Calculated properties

* MgZn3Se4 (P-43m), substitutional Ir impurity at the Mg site (Ir_Mg), ordered alloy: DD-RSH-CAM (remark: spin-orbit coupling matters here, and is left out; less sure for a partly filled d or f shell) (2+/+) double donor level above the valence band 0.46 eV, (2+/+) double donor level below the conduction band 2.92 eV, (+/0) donor level above the valence band 0.99 eV, (+/0) donor level below the conduction band 2.38 eV, (0/-) acceptor level above the valence band 2.77 eV, (0/-) acceptor level below the conduction band 0.60 eV
* β-Ga2O3, H–S complex (H_i–S_O), O site with Ga coordination number 3 and average bond distance 1.91 Å, supercell moment 0 μB for charge +3, 1 μB for charge +2: HSE06 (remark: one charge is never the lowest (negative U); the pair isn't bound at some charges) (3+/2+) triple donor level above the valence band 1.86 eV, (3+/2+) triple donor level below the conduction band 2.35 eV
* anatase (TiO2), substitutional Ge impurity at the Ti site (Ge_Ti), total magnetization (μB): 1 for q = +1, 0 for q = 0: r2SCAN (remark: one charge would lose its carrier to a band; the host itself traps this carrier about as well; this method missed its lab check) (+/0) donor level above the valence band -0.02 eV, (+/0) donor level below the conduction band 2.54 eV
* ceria (CeO2), substitutional Sc impurity at the Ce site (Sc_Ce), total magnetization (μB): 3 for q = +2, 2 for q = +1: DD-r2SCAN (remark: the same atoms are lower as another defect; the host itself traps this carrier about as well) (2+/+) double donor level above the valence band 0.72 eV, (2+/+) double donor level below the conduction band 2.88 eV
* wurtzite AlN, interstitial Al (Al_i), M_tot = 1 μ_B at q = 0, M_tot = 0 μ_B at q = -1, metastable state at q = 0: DD-r2SCAN (0/-) acceptor level above the valence band 5.64 eV, (0/-) acceptor level below the conduction band 1.01 eV
* an extra Ni atom in amorphous Ga2O3, mean over cells' lowest sites: DD-PBE0 on r2SCAN geometries (remark: not checked against measurements; a learned potential made the glass) (3+/2+) triple donor level above the valence band 0.84 eV
* rock-salt PbSe (Fm-3m), substitutional Gd impurity at the Pb site (Gd_Pb): r2SCAN+rVV10 with HSE06 band edges + a hydrogenic model with r2SCAN's band mass (remark: spin-orbit coupling matters here, and is left out; this method missed its lab check; 4f levels left out) (+/0) donor level above the valence band 0.72 eV, (+/0) donor level below the conduction band 0.00 eV
* Cu2O (Pn-3m), substitutional Sc impurity at the Cu site (Sc_Cu): r2SCAN with HSE06 band edges (remark: spin-orbit coupling matters here, and is left out; less sure for a partly filled d or f shell) (2+/+) double donor level above the valence band 1.51 eV, (2+/+) double donor level below the conduction band 0.52 eV
* beta-Si3N4 (P6_3/m), Hf–Ge complex (Hf_Si–Ge_Si), global-minimum configuration found for each charge state: HSE06 (remark: the pair may not be bound; its two charges lie on unlike sites or axes; not checked against measurements) (0/2-) transition level above the valence band 4.38 eV, pressure coefficient of ε(0/-2) − EV 1 meV/GPa, pressure coefficient of EC − ε(0/-2) 13 meV/GPa
* Bi-site Sb in free-standing BiOCl single layer: dielectric-dependent range-separated hybrid r2SCAN (remark: one charge is never the lowest in HSE06 (negative U); such values missed their lab check) (2+/+) double donor level above the valence band 2.02 eV, (2+/+) double donor level below the conduction band 2.91 eV, defect level ε(+2/+1) with respect to the vacuum level -6.79 eV, (+/0) donor level above the valence band 1.32 eV, (+/0) donor level below the conduction band 3.61 eV, defect level ε(+1/0) with respect to the vacuum level -7.48 eV
* monoclinic HfO2, vacancy–Ba complex (V_O–Ba_Hf), O site with Hf coordination number 3 and average bond distance 2.08 Å, supercell moment 1 μB for charge -1, 0 μB for charge -2: DD-r2SCAN (-/2-) double acceptor level above the valence band 5.71 eV, (-/2-) double acceptor level below the conduction band 0.87 eV
* GeAsSe (Pnna), interstitial B: DD-RSH-CAM (remark: a lower state may be missing; a charge may not be stable; this method missed its lab check) (0/-) acceptor level above the valence band 1.50 eV, (0/-) acceptor level below the conduction band 0.96 eV